Simulation summary

1. O1-cobalt dioxide: r2SCAN+D3(BJ) density of states within about 0.2 eV of the Fermi level 0.665 states/eV per atom, mean Fermi velocity 1.798 10⁵ m/s, spin polarisation near the Fermi level -94.43 %, largest spin moment on one atom 0.697 μB
2. titanium molybdenum nitride (TiMoN₂) (No. 187), (11-20) facet, 5.7 Å thick film: PBEsol density of states within about 0.2 eV of the Fermi level 0.733 states/eV per atom
3. SbSe3 (P4/mmm), (100) surface, 5.8 Å film: PBEsol (remark: doubtful) density of states within about 0.2 eV of the Fermi level 0.508 states/eV per atom
4. Pd-Mg compound PdMg₃ (No. 221), (111) facet, 9.6 Å thick film: PBE (remark: doubtful) density of states within about 0.2 eV of the Fermi level 0.464 states/eV per atom
5. WO₂ (tungsten dioxide), (110) thin film, about 10 Å thick, with sulfur in place of the outermost oxygen: PBEsol density of states within about 0.2 eV of the Fermi level 0.426 states/eV per atom
6. FeB-type HfSi (Pnma): LDA density of states within about 0.2 eV of the Fermi level 0.235 states/eV per atom
7. HfC (hafnium carbide), (001) thin film, about 12 Å thick, with zirconium in place of the outermost hafnium: r2SCAN density of states within about 0.2 eV of the Fermi level 0.132 states/eV per atom
8. 1T-vanadium ditelluride, 2D form, 4 layers thick: LDA density of states within about 0.2 eV of the Fermi level 0.803 states/eV per atom, spin polarisation near the Fermi level -0.78 %, largest spin moment on one atom 0.607 μB